Simulation summary

Crystal; Space group; Method; Hole mass in the heaviest direction [mₑ]; Holes' distance to the next band at their edge [eV]; Limited density-of-states mass of the electrons [mₑ]
AgCuS (copper silver sulfide); Cmcm; r2SCAN+rVV10; 2.586; 0.36; 1.18